Formula	Space group	System	Theory	Result
K3RbGe2As4	Cm, monoclinic	uniaxial strain ∥ [100]: +2%, transverse dimensions constant	GGA-PBEsol	min. optical phonon freq. at Γ (imag. as negative) 56.17 cm^-1
SiSn	Amm2, orthorhombic	-	r²SCAN	min. optical phonon freq. at Γ (imag. as negative) 31.83 cm^-1
Zn2Hg2SeS3	P1	-	r²SCAN	min. optical phonon freq. at Γ (imag. as negative) 24.25 cm^-1
CaAl2Se4	I422	-	GGA-PBEsol	min. optical phonon freq. at Γ (imag. as negative) 58.71 cm^-1; orientationally averaged electronic relative permittivity εr,∞ 6.412; direction-averaged lattice contribution to the thermal conductivity at 300 K 1.877 W m-1 K-1; κL (⊥ c, 300 K) 1.070 W m-1 K-1; κL,c(300 K) 3.491 W m-1 K-1; isotropic average of the lattice thermal conductivity tensor at 300 K in the absence of isotopic disorder 1.903 W m-1 K-1